Calculated properties

| Crystal | Symmetry | System | experiment | Method | Remark | Result |
|---|---|---|---|---|---|---|
| Sn1 Te1 | R3m, No. 160 | - | Sn1 Te1 (NaCl type, Fm-3m): band gap 0.3 eV | DFT-PBE | doubtful: the gap is so narrow that the bands may be crossed or inverted | calculated minimum direct band gap 0.028 eV |
| C2 Ge2 Pb1 Si3 | P3m1, No. 156 | - | - | WC | doubtful: it includes the strain energy of another functional's geometry | E_f 0.21 eV/atom |
| Bi1 Nb1 O6 Pb2 | Amm2, No. 38 | - | - | r²SCAN+rVV10 | - | conduction-band effective mass 0.56 mₑ |
| Ag4 C1 S1 Sr1 | P-6m2, No. 187 | fixed Na4SrCS cell | - | LAK | - | calculated band gap 0.00 eV |